Computed values

At the TPSS level, GaB2AsSb2 (space group Imm2, #44) shows a hole mass (harmonic mean over directions) of 0.163 m_e.